Crystal & Case & Theory & Remark & Result \\
\hline
(111)-oriented Si with 100% of its top-layer atoms carrying one OH apiece & etch step (*Si)3Si(OH) + HF(g) + HF(g) → (*Si)2SiF(OH) + *SiH + HF(g) (HF breaking the Si-Si back bond, with a second HF as the proton's relay), lateral cell size: 1.15 nm² & transition-state theory on rev-vdW-DF2//r²SCAN+rVV10 & r2SCAN+rVV10 missed its lab check on barriers & log10 of the elementary-step rate constant in s⁻¹ from the adsorbed state at T = 25 °C -17.5; log10 of the elementary-step rate constant in s⁻¹ from the adsorbed state at T = 250 °C -3.9; log10 of the elementary-step rate constant in s⁻¹ from the adsorbed state at T = 600 °C 3.5 \\
hydroxylated α-cristobalite SiO$_{2}$(101) with 4.9 single silanols per nm² & reaction O-Sb(NMe2)2* + H2S → O-Sb(NMe2)(SH)* + HNMe2 (co-reactant's ligand exchange; following O-H* + Sb(NMe2)3 → O-Sb(NMe2)2* + HNMe2; the grafted Sb is bonded to one O of the surface), 1.63 nm² simulation cell & transition-state theory on r²SCAN+rVV10 & this method missed its lab check on barriers & log10 k$_{ads}$→TS (k in s⁻¹) at 300 °C 9.6; log10 k$_{ads}$→TS (k in s⁻¹) at 400 °C 9.9 \\
(2×1) Ge(100) with one hydrogen atom chemisorbed on each atom of the surface dimers & etch step (*Ge)2(*GeH)GeH + H2O(g) → (*Ge)2GeH(OH) + *GeH2 (H2O breaking the Ge-Ge dimer bond), lateral cell size: 1.28 nm² & transition-state theory on r²SCAN+rVV10 & this method missed its lab check on barriers & log10 of the elementary-step rate constant in s⁻¹ from the adsorbed state at T = 25 °C -11.2; log10 of the elementary-step rate constant in s⁻¹ from the adsorbed state at T = 250 °C -1.4 \\
β-Si$_{3}$N$_{4}$(0001) terminated with 6.0 NH$_{2}$ and 6.0 NH groups per nm² & reaction N-InMe(NH2)* + NH3 → N-In(NH2)2* + CH4 (co-reactant's ligand exchange; following N-H* + InMe3 → N-InMe2* + CH4 and then N-InMe2* + NH3 → N-InMe(NH2)* + CH4; the grafted In is bonded to one N and two NH2 of the surface), computational cell spanning 1.50 nm^2 & transition-state theory on HSE06-D3(BJ)//r²SCAN+rVV10 & r2SCAN+rVV10 missed its lab check on barriers & log10 surface reaction rate constant (s⁻¹, from the adsorbed state, 300 °C) -0.9; log10 surface reaction rate constant (s⁻¹, from the adsorbed state, 400 °C) 1.1 \\